Simulation summary

Q: What does r2SCAN give for Co2NiAl4 (I4/mmm, No. 139)?
A: The V/N is 13.0 Å³ per atom.

Task: estimate the r2SCAN result for Sr2MgAlN3 (P21/c, No. 14).
Answer: volumetric mass density 4.28 g/cm^3, E_compound − E_competing phases 18 meV per atom and E_coh 4.40 eV per atom

Task: estimate the r2SCAN result for AlGe (Cmcm, No. 63).
Answer: V/N 19.6 Å³ per atom

Task: estimate the r2SCAN result for Ba3IrO6 (C2/m, No. 12).
Answer: E(lowest collinear) − E(spin spiral) 1.5 meV per magnetic atom, real-space periodicity of the spiral magnetic order 20 Å, angular deviation δθ from collinearity for the nearest twisted spin pair in the magnetic spiral 72 degrees and spin-spiral rotation angle per unit length 177 ° per nm

Task: estimate the r2SCAN result for Ca2GaSnN3 (P-1, No. 2).
Answer: V/N 14.9 Å³ per atom

Task: estimate the r2SCAN+U+rVV10 result for CuSiO3 (Pmma, No. 51).
Answer: shear modulus G 32 GPa and E-modulus 82 GPa

Q: What does r2SCAN+rVV10 give for ErH2(BH4) (P-1, No. 2)?
A: The volumetric mass density is 4.70 g/cm^3 and the E_compound − E_competing phases is 51 meV per atom.

Task: estimate the r2SCAN+rVV10 result for GeTeSe (P3m1, No. 156).
Answer: magnetization M 0.00 μB/atom

Q: What does r2SCAN give for VNiSi (Pnma, No. 62)?
A: The largest local moment is 1.33 μB, the saturation magnetization is 0.00 T, the abs((N_↑ − N_↓)/(N_↑ + N_↓)) at EF is 0.00 % and the energy change from FM to the most stable non-FM ordering is -40 meV per magnetic atom.

Q: What does the RPA on the spins' coupling (on r2SCAN+U's orbitals) give for V6Si4O13F2 (P-1)?
A: The FM stabilisation energy in the random-phase approximation (RPA) is -262 meV per magnetic atom.

Q: What does r2SCAN give for SrHf2CoP4 (P21/m, No. 11)?
A: The E_form is -1.12 eV per atom.

Task: estimate the r2SCAN result for a (111) slab of Na2HgSn (Cmcm, No. 63).
Answer: surface energy per unit area 0.40 J/m^2